First-principles data

## YBaKRbSe₃I (P2₁/m, monoclinic)
r²SCAN results
volume: 35 Å³ per atom

## CuLaTeSe (P2₁/c, monoclinic)
r²SCAN+rVV10 results
volume: 25 Å³ per atom